DFT (r2SCAN) run on YGa3Al2 (10-10) (P-3m1, #164), 3.9 Å thick finished: surface formation energy = 1.10 J/m2